Computed values

Task: estimate the ωB97X-D3(BJ) result for the association complex formed by TiH3I and AlH3 in the gas phase before they exchange ligands to yield TiH4 and AlH2I (in the singlet electronic state).
Answer: aluminum–iodine distance for the bond that the reaction forms 4.66 Å and Al-I MBO (bond formed on reaction) 0.00